Simulation summary

When the (001) surface of Ca3IrSn3 in C2/m (14.3 Å film) is calculated with r²SCAN, the surface energy is 0.76 J/m2. We ran BEEF-vdW on Tl₂InTiCl₆ in R3̄ and found that its largest spin moment on one atom is 0.892 μB. When Zn₅HgS₆ in P1 is calculated with DFT-LDA (remark: doubtful: the cell and its end members may not have kept one structure), the energy of mixing from HgS and ZnS in the P3221 structure is 20.26 meV/atom. We ran HSE on a (001)-oriented surface of MgMnF₄ in C2/c (7.3 Å thick film) and found that its calculated band gap is 5.21 eV. We ran HSE on Sr substituting for Ca in CaFeCoC2 in I-4m2 (1 in 5) and found that its density of states within about 0.4 eV of the Fermi level is 0.214 states/eV per atom. We ran r²SCAN on the (010) surface of TiNbMoCo in Imm2 (8.5 Å film) and found that its surface energy is 2.33 J/m2. We ran r²SCAN on Si substituting for N (6-fold site) in Mg5ZnN4 in Pmmn (1 in 16) (remark: doubtful) and found that its substitution energy is 4.34 eV. We ran BEEF-vdW on a (112̄0)-oriented surface of IrCo₂AgAl₄ in R3̄m (10.4 Å thick film) and found that its density of states within about 0.2 eV of the Fermi level is 0.577 states/eV per atom. We ran SevenNet-l3i5 (machine-learned potential) on neutral Ni on the Ge site (Ni_Ge) (10-fold site) in Ni₇Ge₄ in P6̄m2 (nickel-rich, 33 atoms/cell) and found that its defect formation energy is -0.58 eV. When a neutral Ge vacancy defect (Vac_Ge) (site 6 of 6) in Sn₃Ge₇Si₂ in C2 (36-atom supercell, elemental reference states) is calculated with r²SCAN, the defect formation energy is 2.82 eV. We ran PET-OMat-S (machine-learned potential) on Zn₃S₂Te in P3m1 and found that its bulk modulus is 56 GPa. We ran SevenNet-l3i5 (machine-learned potential) on Ir7NiSnGe3 in Cm and found that its energy of formation is -0.10 eV/atom. When Ba₅SrS₃I₆ in Cm is calculated with rVV10, the volume is 41.4 Å³/atom. When Ag₁₂SiGeS₂O₁₆ in I4̄m2 is calculated with N12 (remark: doubtful: it includes the strain energy of another functional's geometry), the energy of formation is -0.85 eV/atom. When Zn replacing Ge (Zn_Ge) in A15 Mo₃Ge in Pm3̄n (site fraction 1/8) is calculated with r²SCAN, the lattice constant a is 4.932 Å, the mean distance from the doped site to its 12 nearest neighbours is 2.753 Å and the change in volume per atom is -0.130 %. We ran HSE on neutral La on the Ni site (La_Ni) (site 3 of 3) in La₂Ni₄GaSi₃ in P4̄m2 (30-atom supercell, elemental reference states) (remark: doubtful: it includes the strain energy of another functional's geometry) and found that its defect formation energy is 2.70 eV.